According to rev-vdW-DF2, Ga substituting for one Si atom at a depth of 1.9 Å in Co/Si-terminated CoSi<sub>2</sub>(110) (remark: this method missed its lab check on pure metals) has a Ga-on-Si defect formation energy E<sub>f</sub> (chemical potentials: gas-phase GaH<sub>3</sub> − 3/2 H<sub>2</sub> for Ga, elemental solid for Si) of -0.84 eV and a ΔE<sub>seg</sub> (this site minus the equivalent site at 3.8 Å depth) of 0.05 eV.

At the BEEF-vdW on rescaled rev-vdW-DF2 geometries level, a single Sn_Si defect in the first atomic layer of Ni/Si-terminated NiSi(010) (axis convention b < a < c) (remark: the same calculation in rev-vdW-DF2 missed its lab check on pure metals) shows an energy change on replacing one silicon atom with tin (source: solid α-tin, sink: solid silicon) of -0.55 eV and a ΔE<sub>seg</sub> (this site minus the equivalent site at 5.0 Å depth) of -1.94 eV.